Calculated properties

According to VASP (HSE06 single points, Freysoldt), V_O3 (threefold site) adjacent to Ti and Sr in HfO2 with Δμ(O) = −3 eV has a depth of the first electron of 2.09 eV, a correlation energy U of 0.988 eV and a binding energy of 2.96 eV.